DFT results

According to optB86b-vdW on r2SCAN geometries, dissolved Mn in Nb2N (P-31m) (rich limits set by the pure elements or spontaneous vacancies, ignoring other compounds) (remark: the same calculation in r2SCAN missed its lab check) has an equilibrium activation energy of diffusion by Nb vacancies, from its most stable site (Nb-rich) of 5.43 eV and an equilibrium activation energy of diffusion by Nb vacancies, from its most stable site (N-rich) of 3.85 eV.